Simulation summary

Q: What does LAK on r2SCAN geometries give for an O atom (bonded to 3 Ga at 1.82 to 1.90 Å) in amorphous InGaZnO4 with a low mass density of 5.24 g cm⁻³ (melt-quench model no. 6, without defects) (remark: such values missed their lab check; a learned potential made the glass)?
A: The quadrupole coupling C_Q of ¹⁷O is 5.01 MHz.